When Cs3Nb2Br9 (P63/mmc) is calculated with r2SCAN+rVV10, the elastic constant (C11) is 29.0 GPa, the elastic constant (C12) is 10.9 GPa, the elastic constant (C13) is 8.3 GPa, the elastic constant (C33) is 33.0 GPa and the elastic constant (C44) is 8.4 GPa. When SrS3O10 (P21/c, no. 14) is calculated with r²SCAN, the elastic constant (C46) is 1.7 GPa. When Ni2SnAs (Pmmn, no. 59) is calculated with r²SCAN, the elastic constant (C11) is 196 GPa, the elastic constant (C12) is 116 GPa, the elastic constant (C13) is 110 GPa, the elastic constant (C22) is 181 GPa, the elastic constant (C23) is 111 GPa and the elastic constant (C33) is 190 GPa. When TaVTe4 (P2/m, no. 10) is calculated with r2SCAN+rVV10, the elastic constant (C11) is 80.6 GPa, the elastic constant (C12) is 14.8 GPa, the elastic constant (C13) is 10.7 GPa, the elastic constant (C22) is 94.3 GPa, the elastic constant (C23) is 11.6 GPa and the elastic constant (C33) is 39.2 GPa. We ran r²SCAN on AgCu2PS4 (I-42m, no. 121) and found that its elastic constant (C11) is 105 GPa, its elastic constant (C12) is 70.9 GPa, its elastic constant (C13) is 65.9 GPa, its elastic constant (C33) is 93.3 GPa, its elastic constant (C44) is 30.8 GPa and its elastic constant (C66) is 40.9 GPa. We ran r²SCAN on Sc5ZrNi6 (Cmmm, no. 65) and found that its elastic constant (C11) is 188 GPa, its elastic constant (C12) is 89.4 GPa, its elastic constant (C13) is 85.3 GPa, its elastic constant (C22) is 184 GPa, its elastic constant (C23) is 86.2 GPa and its elastic constant (C33) is 188 GPa. When Ti5PdPt4 (P4/mmm) is calculated with r²SCAN, the elastic constant (C11) is 372 GPa, the elastic constant (C12) is 71.9 GPa, the elastic constant (C13) is 145 GPa, the elastic constant (C33) is 336 GPa, the elastic constant (C44) is 105 GPa and the elastic constant (C66) is 45.4 GPa. We ran r2SCAN+rVV10 on Sr2LaYSe4 (P2/m, no. 10) and found that its elastic constant (C11) is 110 GPa, its elastic constant (C12) is 31.3 GPa, its elastic constant (C13) is 46.4 GPa, its elastic constant (C22) is 109 GPa, its elastic constant (C23) is 46.3 GPa and its elastic constant (C33) is 94.7 GPa. We ran r²SCAN on LuMn2 (Cmcm, no. 63) and found that its elastic constant (C11) is 136 GPa, its elastic constant (C12) is 22.8 GPa, its elastic constant (C13) is 13.6 GPa, its elastic constant (C22) is 129 GPa, its elastic constant (C23) is 26.2 GPa and its elastic constant (C33) is 144 GPa. We ran r²SCAN on Ba2P2TeO9 (P-1, no. 2) and found that its elastic constant (C24) is 6.6 GPa, its elastic constant (C25) is 3.2 GPa, its elastic constant (C26) is 5.7 GPa, its elastic constant (C34) is -15.7 GPa, its elastic constant (C35) is 3.9 GPa and its elastic constant (C36) is -4.6 GPa. We ran r²SCAN on Ca2Pt2InGe3 (Cm, no. 8) and found that its elastic constant (C44) is 65.1 GPa, its elastic constant (C55) is 29.3 GPa, its elastic constant (C66) is 35.4 GPa, its elastic constant (C15) is -2.3 GPa, its elastic constant (C25) is 2.7 GPa and its elastic constant (C35) is 0.0 GPa. When Co5Pt4 (I4/mmm, no. 139) is calculated with r²SCAN, the elastic constant (C11) is 389 GPa, the elastic constant (C12) is 125 GPa, the elastic constant (C13) is 184 GPa, the elastic constant (C33) is 303 GPa, the elastic constant (C44) is 115 GPa and the elastic constant (C66) is 28.6 GPa.